Simulation summary

TASK gives Ca2SnSe2S (Imm2) a hole effective mass (harmonic mean over directions) of 0.273 m_e. r²SCAN gives MgZnSn2As4 (I-4) (+2% biaxial strain in the (100) plane) a strain energy E_s of 5.060 meV per atom and a mean in-plane normal stress in the tension-positive convention of 1.499 GPa. PBEsol predicts that K4ZnSb2 (R-3m) (remark: doubtful) has a hole effective mass (harmonic mean over directions) of 1.629 m_e. r²SCAN gives BaCaAu2 (P4/mmm) a density of states within about 0.2 eV of the Fermi energy of 0.716 states/eV per atom, a Drude ħω_p (rms average over x, y and z) of 4.795 eV, an in-plane Drude plasma frequency of 4.782 eV, a c-axis unscreened plasma energy of 4.820 eV, a ρ × λ (directional average) of 14.07 10⁻¹⁶ Ω m² and an ab-plane ρ × λ of 13.83 10⁻¹⁶ Ω m². r²SCAN50 gives B2PSb (R3m) (biaxially strained by +4.5% in the (11-20) plane, cell otherwise fixed) a calculated minimum direct band gap of 3.692 eV. r²SCAN+D4 predicts that In2Al3N5 (I-4m2) (on the lattice of In2Ga3N5) has a calculated minimum direct band gap of 1.340 eV. r²SCAN gives cubic hafnium(IV) nitride (I-43d) (uniaxial strain ε = -3% along [110]) a calculated E_g of 1.28 eV. In experiments on unstrained Hf3N4 (cubic (c-Hf3N4), I-43d), the band gap is 1.8 eV. PBEsol predicts that La2AuGe (Fm-3m) has a formation enthalpy of -0.74 eV/atom. PBEsol predicts that BaCa2PBi (P4mm) (remark: doubtful) has a static ε_r of 15.4. r²SCAN+rVV10 gives HgZn4Te5 (P3m1) a hole effective mass (harmonic mean over directions) of 0.274 m_e. EAM (force field) gives TiAl2 (Cmmm) (remark: without LO-TO splitting) a highest optical phonon frequency at Γ of 399 cm⁻¹. LDA predicts that AuCd (R-3m) has a density of states within about 0.2 eV of the Fermi energy of 0.301 states/eV per atom. r²SCAN gives Ga6AlAsSb6 (Imm2) (uniaxial strain ε = +0.5% along [100]) a mean atomic volume of 28.0 A^3/atom. mBEEF gives KLiBe2As2 (P-3m1) a CBM effective mass of 0.56 m_e. PET-OMat-S (machine-learned potential) gives ScZnIn2 (P4/mmm) (remark: without LO-TO splitting) a highest optical phonon frequency at Γ of 221 cm⁻¹. MACE-MPA-0 (machine-learned potential) gives SiGeO4 (P1) (external pressure of 2 GPa) (remark: without LO-TO splitting) a highest optical phonon frequency at Γ of 1079 cm⁻¹.